r2SCAN gives intermetallic Ti4NbCo5 [P4/mmm] (under 8 GPa pressure) (remark: doubtful) a DOS within ~0.2 eV of EF of 0.724 states/eV per atom and a highest spin moment of any atom of 1.192 μ_B.

PBEsol predicts that intermetallic TiWCoCu [Pm] has a DOS within ~0.2 eV of EF of 0.771 states/eV per atom, a spin polarisation of the electronic states near the Fermi level of -0.86 % and a highest spin moment of any atom of 0.132 μ_B.